Simulation summary

diamond cubic elemental silicon, Cl_{i} defect, q = +1, no scattering by free electrons or holes by PBEsol (partly with r2SCAN force constants) + T-matrix and Boltzmann transport (remark: the same calculation in r2SCAN missed its lab check on dopants that give free carriers; from a small supercell, whose images affect the defect strongly; rough, as an atom is too loosely held to be harmonic) => κ_ph (T = 300 K, n_def = 1 × 10¹⁷ cm⁻³) 131 W m⁻¹ K⁻¹, k_L (300 K, defect conc. 1e18 cm⁻³) 128 W m⁻¹ K⁻¹, κ_lat(300 K) at a defect concentration of 1×10¹⁹ cm⁻³ 117 W m⁻¹ K⁻¹, lattice thermal conductivity (LTC) with 1 × 10^20 defects/cm^3 at T = 300 K 77.8 W m⁻¹ K⁻¹, phonon heat conductivity for 1 × 10²¹ defects per cubic centimeter at 300 K 35.2 W m⁻¹ K⁻¹
w-AlN, Bi on Al's site, charge +2, no free-carrier scattering, 1e20 defects/cm³ by r2SCAN + T-matrix and Boltzmann transport (remark: this method missed its lab check on dopants that give free carriers; the defect's scattering is probably a little low) => 300 K lattice thermal conductivity k_⊥c 104 W m⁻¹ K⁻¹, κ_L ∥ c at 300 K 108 W m⁻¹ K⁻¹
wurtzite zinc monoxide, Sb_{Zn} defect, +3 charge state, 1 × 10²⁰ defects per cm³, excluding scattering by free carriers, isotropic average by r2SCAN + T-matrix and Boltzmann transport (remark: this method missed its lab check on dopants that give free carriers; the defect's scattering is probably a little low; the change in the bonds probably reaches beyond the atoms calculated) => lattice thermal conductivity κ_L at 300 K including only the force-constant perturbation of the defect 24.4 W m⁻¹ K⁻¹
wurtzite gallium mononitride, Cd_{Ga} defect, -1 charge state, 1 × 10²⁰ defects per cm³, excluding phonon scattering by free carriers by PBEsol (partly with r2SCAN force constants) + T-matrix and Boltzmann transport (remark: the same calculation in r2SCAN missed its lab check on dopants that give free carriers; the defect's scattering is probably a little low) => 300 K lattice thermal conductivity k_⊥c 118 W m⁻¹ K⁻¹, κ_L ∥ c at 300 K 116 W m⁻¹ K⁻¹